First-principles data

* bare cubic TaN(100), distorted, surface Ta atom (bonded to H and 5 N; 0.7 Å below the adsorbate-free surface's top heavy atom) beside intact adsorbed SiHMe3, coverage 0.65 per nm²: PBEsol ΔSCF on r2SCAN+rVV10 geometries (remark: its lab check passed, but had no case like this; the thin slab distorts; the surface is metastable, as it has a lower form; the slab is probably too thin, so it may be 0.4 eV off; at best metastable, as a reacted form is lower) core-level Ta 4f7/2 binding-energy shift (relative to the substrate's own line) -0.14 eV